According to GAM, Rb4K4Ag4AsP3 (Cm) has a harmonic mean of the directional hole effective masses of 2.507 m_0.